DFT results

β-Si3N4(0001) with 6.0 Si-H and 6.0 NH per nm², O atom (in OH; bonded to H, and to Si of the surface; donating an H bond to N) of reacted atomic O (turned into OH (with H from the slab, on Si)), coverage 0.67 × 10¹⁴ cm⁻² by PBEsol ΔSCF on r2SCAN+rVV10 geometries (remark: not checked against measurements; other products may be lower) -> XPS chemical shift of O 1s vs. O bonded to 2 H in H2O(g) -3.43 eV
boron-doped ZrO2 in the polar Pca2_1 phase, B on 6.25% of cation sites with compensating V_O on 1.56% of O sites, no applied stress, one quasirandom Zr30B2O63 supercell, single-domain homogeneous reversal by way of the T phase (P4_2/nmc) by r2SCAN+rVV10 (remark: the band's highest image may be no saddle; the tetragonal structure is distorted) -> cell volume per cation at the saddle point 33.89 Å³, theoretical band-gap energy (at the transition state) 4.43 eV
RuAl in Pm-3m, Ga on Ru's site by PBEsol (remark: not checked against measurements) -> formation energy above that of the most favorable Ga site, at the Ru-rich extreme where the formation energy of a native defect falls to zero 1.88 eV, formation energy above that of the most favorable Ga site, at the Al-rich extreme where the formation energy of a native defect falls to zero 0.00 eV, relative formation energy of Ga (most stable site = 0) at chemical potentials midway between the two limits 0.75 eV
La-for-Hf substitution in the TiN(001)/a-HfO2/TiN(001) stack (excess O: 5.2 nm⁻²), site in the amorphous HfO2 film with 7 O bonds, 5.8 Å from the electrode's outermost plane at interface 1, 8.6×10¹³ cm⁻² by LAK (remark: one site in one model; includes a wider rearrangement of the stack; not checked against measurements) -> E^f(EF = EF,electrode) with μ_La from dhcp La and μ_Hf from hcp Hf 1.89 eV
PtPb in P63/mmc by TASK (remark: not checked against measurements) -> a-axis ρ₀λ figure of merit in the constant-mean-free-path approximation 8.92 ×10⁻¹⁶ Ω m², c-axis ρ₀λ figure of merit in the constant-mean-free-path approximation 14.3 ×10⁻¹⁶ Ω m², product of bulk resistivity and electron mean free path, averaged over current directions, with constant mean free path 10.2 ×10⁻¹⁶ Ω m²
bare Si(100), with buckled dimers (p(2×2)), intact adsorbed SiI4, coverage 0.85 per nm² by r2SCAN on r2SCAN+rVV10 geometries (remark: at best metastable, as a reacted form is lower) -> vacuum level (VL) shift due to the adsorbate, referenced to the adsorbate-free surface -0.58 eV
non-crystalline SiO2 carrying 4.1 OH per nm² of surface, intact adsorbed (3-aminopropyl)triethoxysilane, coverage 0.69 × 10¹⁴ cm⁻² by r2SCAN on r2SCAN+rVV10 geometries (remark: one small patch, and a learned potential made the glass; the surface is metastable, as it has a lower form) -> vacuum level (VL) shift due to the adsorbate, referenced to the adsorbate-free surface -0.92 eV
clean Cu(111) surface, bis(ethylcyclopentadienyl)ruthenium adsorbed on a full inhibitor layer of CF3COOH (bound by CF3COOH → C2O2F3* + ½ H2; 6.1 per nm²), A = 1.48 nm² per cell by transition-state theory on optB88-vdW//r2SCAN+rVV10 (remark: not checked against measurements; the adsorbed precursor is ionized, so this holds only at about one per cell; with estimated vibrations) -> Arrhenius parameter Ea of molecular desorption at 250 °C 1.11 eV, log10[k_des,mol (s⁻¹)] at 150 °C 5.0, log10[k_des,mol (s⁻¹)] at 250 °C 7.5, log10[k_des,mol (s⁻¹)] at 350 °C 9.2
non-crystalline In–Ga–Zn oxide with [In]:[Ga]:[Zn] = 4:1:1, O atom (bonded to 2 In and 2 Ga; 2.90 Å from the defect) at an O vacancy holding one H (charge -1; as H on metal; the missing O was bonded to 2 In and 2 Ga; nearest metals Ga at 1.8 Å, Ga at 2.2 Å, In at 2.3 Å, In at 2.3 Å and Ga at 3.4 Å) by HSE06 on r2SCAN geometries (remark: such values missed their lab check; a learned potential made the glass; the structure isn't a minimum in HSE06; it may ionize in a larger cell; metals trap two of the electrons, and in HSE06 such forms are almost never as stable as charge +1) -> ¹⁷O quadrupolar coupling constant C_Q -2.44 MHz
α-aluminum(III) oxide, (Mg_Al + H_i) complex, charge 0, C1 symmetry, local vibrational mode: the highest of 3, mainly a stretch of O-H by HSE06 at r2SCAN's lattice (remark: rough, as the stretch pulls hard on its neighbours) -> vibrational frequency in the harmonic approximation 3191 cm^-1
GaN(0001)–Al2SiO5 interface structure, model's 11 Al atoms bonded to five O in the amorphous Al2SiO5 in a stack by PBEsol on HSE06 geometries (remark: atoms' shifts narrowly missed their lab check; one small model of the interface; the frozen core made Al's shifts 12% off in test molecules) -> average Al 2p binding-energy shift in the initial-state approximation, referenced to the mean of the aluminum atoms inside the amorphous Al2SiO5 -0.01 eV, minimum initial-state ΔBE(Al 2p) vs. mean line in the a-Al2SiO5 interior -0.60 eV, Al 2p ΔBE_max (initial state, vs. a-Al2SiO5 interior mean) 0.44 eV
aniline adsorbed on Ru(0001), with a full layer of H in fcc hollows, adsorbed without dissociation, 0.99/nm² by RPA@PBEsol//r2SCAN+rVV10 (remark: not checked against measurements) -> adsorption energy (negative if bound) -0.58 eV
O2 as a molecular interstitial in an amorphous oxide with cation composition In:Ga = 1:5, void-adjacent site where it sits as triplet O2 in charge state 0, neither O bonded to a metal by HSE06 (remark: a learned potential made the glass; not checked against measurements, and a related check on crystals missed; one site in one model; includes a lasting rearrangement of the glass) -> trap depth Ec − Et (0/2-) 0.89 eV, trap depth Ec − Et (-/2-) 0.72 eV
clean TiN(100) surface, full inhibitor layer of pyrrole (bound by pyrrole → C4H4N* + ½ H2), inhibitor coverage 3.9 nm⁻² (molecules), 1.78 nm² cell by r2SCAN+rVV10 (remark: this method missed its lab check on layers' densities and losses) -> mean energy of reaction per molecule -1.14 eV, reaction energy for re-adsorption of the most weakly bound molecule -1.08 eV
the gas-phase dissociation AlCl2(SMe) → AlCl2 + SMe by ωB97M-V//ωB97X-D3(BJ) (remark: not checked against measurements) -> bond strength (BDE, 0 K) 3.83 eV
amorphous-phase InGaZnO4, O atom (bonded to 2 In and 1 Ga at 1.86 to 2.14 Å), pristine structure from quench run 8 by HSE06 on r2SCAN geometries (remark: such values missed their lab check; a learned potential made the glass) -> ¹⁷O quadrupolar coupling constant C_Q 4.55 MHz
rhodium aluminide in Pm-3m, free-standing [100] nanowire (d = 1.16 nm), 24-atom Al12Rh12 repeat unit by PBEsol on rescaled r2SCAN geometries (remark: this method missed its lab check on elements' work functions) -> Φ 4.43 eV
gaseous WO2Me⁻, singlet, anion of: methyldioxotungsten by B2GP-PLYP-D3(BJ)//ωB97X-D3(BJ) -> ΔE(singlet → triplet) excluding zero-point energy 0.43 eV
bare buckled-dimer Ge(100), p(2×2) cell, following bromine adsorption to 12.5 × 10¹⁴ cm⁻², removal of one surface atom as GeBr4(g), surface area of 1.28 nm² per cell by r2SCAN+rVV10 (remark: not checked against measurements; a rebuilt layer, which a real surface needn't reach; an upper bound) -> E_removal (easiest site found, any ligands from the surface) 2.08 eV
F-terminated Ge dangling bond (Ge2O≡Ge-F) near the GeO2/Ge(001) interface, distance from interface 1 into the Ge: 0.8 Å by HSE06 (remark: one site in one model; the site was built around H, so may be tight; a lower structure may be missing; not checked against measurements) -> dissociation energy for release of a free F atom, defect charge q = 0 in both initial and final states 4.52 eV, F binding energy with respect to the isolated atom, Fermi energy at the valence-band edge of Ge (positive if binding is favourable) 4.52 eV, binding energy relative to an isolated F atom with the Fermi level at Ge midgap (positive = bound) 4.44 eV, binding energy relative to an isolated F atom with the Fermi level at the Ge conduction band minimum (positive = bound) 4.10 eV
MgO in Fm-3m, Na on Mg's site, in its lowest form at each charge by HSEsol (remark: not checked against measurements) -> principal value of the isotropic elastic dipole tensor, P, for q = -1 and EF = E_VBM (positive = expansive) 5.7 eV
a-SiO2/(-201) β-Ga2O3 heterostructure, model's 20 O atoms bonded to four Ga in the β-Ga2O3 in a stack by PBEsol on HSE06 geometries (remark: atoms' shifts narrowly missed their lab check; one small model of the interface) -> mean initial-state O 1s binding-energy shift (relative to the mean line inside the β-Ga2O3) 0.25 eV, lowest initial-state O 1s binding-energy shift (relative to the mean line inside the β-Ga2O3) -0.32 eV, highest initial-state O 1s binding-energy shift (relative to the mean line inside the β-Ga2O3) 0.69 eV
CH2CHCCH/Ir(211) by RPBE//rev-vdW-DF2 (remark: the same calculation in rev-vdW-DF2 missed its lab check on binding energies) -> harmonic Gibbs free energy of adsorption at 10 Pa and 200 °C -1.33 eV, harmonic Gibbs free energy of adsorption at 10 Pa and 300 °C -1.01 eV, harmonic Gibbs free energy of adsorption at 10 Pa and 400 °C -0.70 eV
GeSi3 in P-4m2, Bi_Ge defect, chemically ordered alloy by r2SCAN (remark: may be far off, from a poor partition) -> net atomic charge of Bi from Bader analysis, defect charge state +1 -0.21 e, net atomic charge of Bi from Bader analysis, defect charge state 0 -0.16 e
SiH2OCH3_ad → CH3O_ad + SiH2_ad on ZrSi2(021) (Si-term., c < a < b) by harmonic transition-state theory on RPBE//rev-vdW-DF2 -> log10 of the forward rate coefficient in s⁻¹ at 200 °C 4.6, log10 of the forward rate coefficient in s⁻¹ at 300 °C 6.0, log10 of the forward rate coefficient in s⁻¹ at 400 °C 7.0, log10 kb (s⁻¹ per site, unit coverages) at 300 °C 2.6
a-InZnO (In:Zn = 1:1), In atom (neighbours O at 2.08, 2.12, 2.15, 2.20 and 2.23 Å; H at 2.22 Å; nearest metal Zn at 2.93 Å; 2.22 Å from the defect) at interstitial H (charge 0; as H on metal; nearest metals Zn at 1.7 Å, In at 2.2 Å, Zn at 2.3 Å, In at 2.6 Å and Zn at 2.9 Å) by LAK on r2SCAN geometries (remark: a learned potential made the glass; the structure isn't a minimum in HSE06; this form is never the stable one in HSE06) -> integrated s spin density within the atom's PAW sphere -0.005 electrons, p-orbital spin population in the atom's PAW sphere -0.002 electrons, d-orbital spin population in the atom's PAW sphere 0.008 electrons
TiO2 in the rutile structure, I212121 phase under (110) epitaxial strain of 0%, referred to ideal rutile axes a ≤ b by PBEsol (remark: not checked against measurements; its symmetry isn't settled) -> lattice parameter a 4.593 Å, b-axis lattice constant 4.593 Å, cell length c 2.939 Å, formula unit volume Vfu 31.00 Å³
non-crystalline In–Ga–Zn oxide with [In]:[Ga]:[Zn] = 4:2:3, O atom (of a hydroxyl; neighbours Ga at 1.93 Å (which has 4 O), In at 2.28 Å (6 O); H at 1.010 Å; 1.01 Å from the defect) at interstitial H (charge +1; as a hydroxyl; nearest metals Ga at 2.4 Å, In at 2.7 Å, Ga at 2.8 Å, In at 2.8 Å and In at 2.8 Å) by r2SCAN with a full core hole (remark: such values missed their lab check; a learned potential made the glass) -> O K-edge onset energy relative to that of the same atom in the defect-free cell 1.79 eV, shift of the intensity-weighted mean energy of the O K-edge absorption vs. the same atom with the defect absent 1.41 eV
elemental tantalum in Im-3m, exchange of a solute Fe atom with a neighboring Ta vacancy, jump distance 2.86 Å, fractional displacement (0.5, 0.5, 0.5) by PBEsol + a wind-force scattering model (remark: the same calculation in r2SCAN missed its lab check; its sign is often wrong in transition metals) -> K (= Z*w·ρ, j ∥ jump direction, negative along the electron flow) 92 μΩ-cm
SiO2 on the polar faces of 4H-SiC, Si atom (bonded to 4 C at 1.84 to 1.99 Å; bonded to the added C; 3.2 Å into the 4H-SiC from the interface at the Si face (0001) of 4H-SiC) at interstitial C (charge +2; 4.2 Å into the 4H-SiC from the interface at the Si face (0001) of 4H-SiC) in a stack by PBEsol ΔSCF on HSE06 geometries (remark: atoms' shifts narrowly missed their lab check; one small model of the interface; a final state kept from drawing electrons into an empty level; the frozen core made Si's shifts 12% too large in test molecules) -> Si 2p core-level shift relative to the mean binding energy inside defect-free 4H-SiC 1.41 eV, initial-state contribution to the Si 2p core-level shift relative to the mean line position inside defect-free 4H-SiC 1.52 eV, final-state (FS) part of the silicon 2p photoemission line shift from the interior average of the 4H-SiC in the absence of the defect -0.11 eV
gaseous AsO2Cl, name: chlorodioxoarsenic by ωB97M-V//ωB97X-D3(BJ) -> contribution of oxygen 2p atomic orbitals to the molecular orbital holding the excess electron in the relaxed anion 47 %, contribution of arsenic 4s atomic orbitals to the molecular orbital holding the excess electron in the relaxed anion 18 %, contribution of arsenic 4p atomic orbitals to the molecular orbital holding the excess electron in the relaxed anion 16 %, contribution of chlorine 3p atomic orbitals to the molecular orbital holding the excess electron in the relaxed anion 13 %, excess-electron orbital weight outside the occupied free-atom shells (relaxed anion) 5 %, r.m.s. radius of the attached electron's orbital in the geometry-optimised anion 1.9 Å
gaseous InF, name: indium monofluoride by ωB97M-V//ωB97X-D3(BJ) -> contribution of indium 5p atomic orbitals to the molecular orbital holding the excess electron in the relaxed anion 95 %, r.m.s. radius of the attached electron's orbital in the geometry-optimised anion 3.0 Å